rhombohedral TbOF: calculated and measured properties

Lattice constant a
- calculated, DFT (PBEsol): 3.8 Å
- lab: 3.841 Å (rhombohedral)
- lab: 3.844 Å (rhombohedral, hexagonal axes)

Lattice constant c
- calculated, DFT (PBEsol): 19.1 Å
- lab: 19.13 Å (rhombohedral, hexagonal axes)
- lab: 19.15 Å (rhombohedral)